{"compound": "Br6IrNa2", "space_group": "Fm-3m", "method": "DFT (PBEsol)", "lowest q = 0 optical phonon frequency ν_opt (minus sign if imaginary) [cm-1]": -55.52}
{"compound": "Ba4Ni", "space_group": "Fdd2", "system": "+2% biaxial strain in the (001) plane", "method": "WC", "D(E) averaged from about 0.2 eV below to about 0.2 eV above E_F [states/eV per atom]": 0.735}